r²SCAN+rVV10 predicts that one Ar atom in amorphous HfSiO4 (at one cell's lowest site, centred 2.76 Å from the nearest atom of the undisturbed glass, closest contact Ar to O 2.81 Å) (remark: not checked against measurements; a learned potential made the glass) has a solution energy (from the free gas, negative if bound) of -0.02 eV and a zero-point correction to the solution energy of 0.02 eV.
PBEsol on rescaled r²SCAN geometries predicts that nitrogen at an interstitial site (N_i) in Al3Sc intermetallic (space group No. 221) (most stable site, N next to 4 Al and 2 Sc, N taken from N2 gas) (remark: not checked against measurements) has a solution energy (without zero-point energy) of -0.73 eV and a solution energy (with zero-point energy from r2SCAN) of -0.72 eV.
HSE06 on r²SCAN geometries predicts that Ba dissolved interstitially in amorphous silicon nitride SiN:H with 20% H (charge 0, mean over cells' lowest sites) (remark: not checked against measurements; the glass is a bond-switching model) has a solution energy (against a free Ba atom) of -3.75 eV.
HSE06 on r²SCAN geometries predicts that interstitial Co in amorphous CaMgSi2O6 (charge +2, Fermi level at mid-gap, mean over cells' lowest sites) (remark: not checked against measurements; a learned potential made the glass) has a solution energy (against a free Co atom) of -3.69 eV.
DD-PBE0 on r²SCAN geometries predicts that interstitial Sr in amorphous Si3N4 (charge +2, Fermi level at mid-gap, mean over cells' lowest sites) (remark: not checked against measurements; a learned potential made the glass; the guest binds to a flaw of the glass in some cells) has a solution energy (against a free Sr atom) of -2.95 eV.
r²SCAN on r²SCAN+rVV10 geometries predicts that one CO molecule in OSG (SiCOH) with one methyl group per Si atom (modeled as Si22C22O33H66) (at one cell's lowest site, centred 2.07 Å from the nearest atom of the undisturbed glass, closest contact O to H 2.52 Å) (remark: not checked against measurements; the glass is a bond-switching model) has a solution energy (from the free gas, negative if bound) of 0.01 eV.
rev-vdW-DF2 on r²SCAN+rVV10 geometries gives one Ar atom in a-SiC:H with 42 at.% H (modeled as Si40C44H60) (at one cell's lowest site, centred 2.14 Å from the nearest atom of the undisturbed glass, closest contact Ar to H 2.22 Å) (remark: not checked against measurements; the glass is a bond-switching model) a solution energy (from the free gas, negative if bound) of 0.44 eV.
rev-vdW-DF2 on r²SCAN+rVV10 geometries gives one triplet O2 molecule in amorphous SiBCN containing 8 atomic percent hydrogen (modeled as Si28B24N54C8H10) (at one cell's lowest site, centred 3 Å from the nearest atom of the undisturbed glass, closest contact O to H 2.60 Å) (remark: not checked against measurements; the glass is a bond-switching model; the search can miss sites where the gas takes an electron or reacts) a solution energy (from the free gas, negative if bound) of -0.34 eV.
RPBE on r²SCAN geometries gives interstitial Pt in amorphous Pd78Cu6Si16 (relaxed from the largest voids, mean over sites) (remark: not checked against measurements; a learned potential made the glass) a solution energy (against bulk Pt) of 0.35 eV.
r²SCAN predicts that bromine at an interstitial site (Br_i) in Ru (space group No. 194) (most stable site, Br next to 4 Ru, Br taken from Br2 gas) (remark: not checked against measurements; the small cell strains the interstitial, raising its energy) has a solution energy (without zero-point energy) of 9.48 eV and a solution energy (with zero-point energy) of 9.54 eV.
r²SCAN+rVV10 predicts that one Ar atom in amorphous AlN (at one cell's lowest site, centred 2.49 Å from the nearest atom of the undisturbed glass, closest contact Ar to Al 2.58 Å) (remark: not checked against measurements; a learned potential made the glass) has a solution energy (from the free gas, negative if bound) of 1.63 eV and a zero-point correction to the solution energy of 0.04 eV.
optB86b-vdW on r²SCAN geometries gives a cobalt substitutional on molybdenum (Co_Mo) in molybdenum phosphide (MoP) (space group No. 187) (rich limits set by the pure elements or spontaneous vacancies, ignoring other compounds) (remark: not checked against measurements) a solution energy (Mo-rich, Co from bulk Co) of 1.50 eV and a solution energy (P-rich, Co from bulk Co) of 0.12 eV.